[r²SCAN+rVV10] Rb2TeI6 in Fm-3m: formation enthalpy = -0.88 eV per atom
[PBEsol] Fe3TiN4 in I-42m: formation enthalpy = -0.53 eV per atom
[r²SCAN+U+rVV10] CoB₂O₃F(NO₃) in #146: formation enthalpy = -1.71 eV per atom
[r²SCAN+rVV10] nickel selenide (NiSe) in #129: formation enthalpy = -0.26 eV per atom [measured: NiSe (phase not stated): formation enthalpy = -0.319 eV/atom (precipitated)]